## MoRu in C2, (100) surface, 10.5 Å film
PET-OMat-S (machine-learned potential) results
surface energy: 2.60 J m⁻²

## hexagonal CaNi2 (10-10) surface in No. 194, 8.6 Å film
HSE06 results
remark: doubtful: it includes the strain energy of another functional's geometry
surface energy: 1.00 J m⁻²

## Mn2Au3Al in P4mm, (110) surface, 9.5 Å film
HSE06 results
remark: doubtful: it includes the strain energy of another functional's geometry
surface energy: 0.81 J m⁻²

## orthorhombic BaSnS3 (010) surface in No. 62, 5.9 Å film
MACE-MPA-0 (machine-learned potential) results
surface energy: 0.32 J m⁻²

## monoclinic Sr3Au2Sn2 (001) surface in No. 12, 22.7 Å film
r2SCAN+D3(BJ)-ATM results
surface energy: 0.83 J m⁻²

## hexagonal RhAl3 (11-20) surface in No. 194, 8.5 Å film
HSE06 results
remark: doubtful: it includes the strain energy of another functional's geometry
surface energy: 1.35 J m⁻²

## TaPt2Ni in Pmmn, (100) surface, 4.4 Å film
EAM (force field) results
surface energy: 2.03 J m⁻²

## Pt3Ni in Pmmm, (110) surface, 4.4 Å film
EAM (force field) results
surface energy: 2.30 J m⁻²

## Y2ScGe2 in P4/mbm, (100) surface, 3.6 Å film
r2SCAN+SOC results
remark: doubtful: it includes the strain energy of another functional's geometry
surface energy: 1.61 J m⁻²

## rhombohedral MgYPd4Sn2 (10-10) surface in No. 166, 5.3 Å film
r2SCAN+SOC results
remark: doubtful: it includes the strain energy of another functional's geometry
surface energy: 1.11 J m⁻²

## trigonal K2AgVCl6 (10-10) surface in No. 164, 5.9 Å film
SevenNet-0 (machine-learned potential) results
surface energy: 0.08 J m⁻²

## tetragonal UCoAs2 (100) surface in No. 129, 7.8 Å film
CHGNet 0.3.0 (machine-learned potential) results
surface energy: 0.60 J m⁻²

## tetragonal SrMg2InGe (100) surface in No. 107, 6.8 Å film
r²SCAN results
surface energy: 0.91 J m⁻²

## orthorhombic Mn6Co5Ni (001) surface in No. 71, 12.0 Å film
r2SCAN+rVV10 results
surface energy: 2.79 J m⁻²

## beta-PbO2 (100) surface in No. 136, 12.5 Å film
r²SCAN results
surface energy: 0.95 J m⁻²

## tetragonal Ni3InAl2 (101) surface in No. 123, 11.1 Å film
PBEsol results
surface energy: 1.97 J m⁻²